DFT results

polar o-Hf₀.₅Zr₀.₅O₂ with 6.25% of the cations replaced by Ce ((001) film at +2% biaxial strain, one quasi-random Hf15Zr15Ce2O64 cell) was studied in LDA (remark: not checked against measurements), where its cell length a equals 5.319 Å, its b-axis lattice constant equals 5.125 Å and its lattice constant c equals 4.975 Å.

tantalum at the Σ11 [11̄0](332) symmetrical tilt grain boundary in body-centered cubic molybdenum (substituting for Mo, 1.07 solute atoms per nm²) was studied in PBEsol + Landauer transport (remark: the same calculation in r2SCAN missed its lab check on pure metals' clean boundaries; may not be converged), where its impurity-induced excess boundary resistance (resistance × area) equals -0.028 fΩ m², its resistance-area product equals 0.858 fΩ m², its mean electron reflection probability equals 51.7 % and its G/A (Landauer) equals 0.6026 ×10¹⁵ S/m².

A Co interstitial (Coᵢ) in monoclinic HfO₂ (P2₁/c) (charge 0, spin 1/2, about C1 symmetry, nucleus: Co with 4 O at 1.92 to 2.16 Å and 5 Hf at 2.60 to 2.75 Å, part of the defect and with the most spin) was studied in PBEsol on HSE06 geometries, where its spin density integrated over the atom's Voronoi cell equals 1.058 electrons.

A C atom (in C4H10N; bonded to 3 H and C, and to Ti of the surface) of reacted Ta(NtBu)(NEt2)3 (split into C12H29N3Ta (on Si and Ti) and C4H10N (on Si and Ti)) on pristine C54 TiSi₂(001) (coverage 0.64 per nm²) was studied in r²SCAN on r²SCAN+rVV10 geometries (remark: the thin slab distorts; the surface is metastable, as it has a lower form; other products may be lower), where its Bader effective charge of carbon in the ground state equals -0.13 e, its final-state Bader charge of C, including the core-hole charge equals -1.14 e and its gain in QTAIM electron population of the adsorbate due to the core hole (exaggerates the charge transfer) equals 0.49.

Within ωB97M-V//ωB97X-D3(BJ), the reaction PtOF₂⁺(g) → PtF₂⁺(g) + O(g) (remark: not checked against measurements) is found to have an E_diss at 0 K of 2.62 eV.

A Hf interstitial (Hfᵢ) in HfSi₂ (Cmcm) was studied in r²SCAN (remark: this method missed its lab check on diffusion in compounds; its lowest form is Hf on Si's site plus Si interstitial; a lower path may exist), where its migration energy along a equals 1.27 eV, its total activation enthalpy of diffusion along [100], ΔH_f + ΔH_m, at stoichiometry and 300 °C equals 7.63 eV, its migration barrier along the a axis relative to the lowest metastable state on the path equals 0.60 eV, its saddle-point energy relative to the unreconstructed defect, along a equals 1.26 eV, its migration energy E_m (∥ b) equals 4.34 eV and its activation energy for diffusion along b (formation + migration), stoichiometric crystal at 300 °C equals 10.70 eV.

Within r²SCAN + harmonic transition-state theory, Iᵢ migration in Cu (Fm3̄m) (at rest I takes a site of Cu and pushes that atom out, under 1 bar each of HI and H2, as if the solution stayed dilute and no compound formed) (remark: not checked against measurements; the small cell strains the interstitial, raising its energy; the small cell strains the saddle, raising its energy) is found to have a common logarithm of the permeability coefficient in atoms per metre per second at 100 °C of -82.2, a common logarithm of the permeability coefficient in atoms per metre per second at 400 °C of -37.7 and a common logarithm of the permeability coefficient in atoms per metre per second at 800 °C of -17.0.

Within ωB97M-V/SMD//B3LYP-D4, hydrolytic Si–N scission by the acid H₃O⁺(aq) in a Si(NHSiH₃)₂(NH₂)-NHSiH₃ cluster representing silicon nitride (3 further explicit waters, etchant at 1 mol/L, associative path) (remark: this method missed its lab check) is found to have a Gibbs free energy of the reactant complex relative to the separated reactants at 25 °C of -14.8 kJ/mol, a G(first intermediate, adduct) − G(separated reactants) at 25 °C of 0.2 kJ/mol, a Gibbs free energy of the second intermediate (adduct) relative to the separated reactants at 25 °C of 17.9 kJ/mol, a free energy of the third activated complex (H transfer) relative to the sum of the individual reactant free energies at 25 °C of 18.1 kJ/mol, a relative free energy ΔG of the adduct INT3 at 25 °C with the separated reactants as reference of -24.2 kJ/mol and a ΔG(isolated reactants → Si–N cleavage TS4) at 25 °C of -17.7 kJ/mol.